Computed values

When YHf6Ru4Al in P4/mmm (partner: MgO(001)) is calculated with DFT-r2SCAN, the r²SCAN work of adhesion W_ad with MgO(001) is 0.45 J m-2.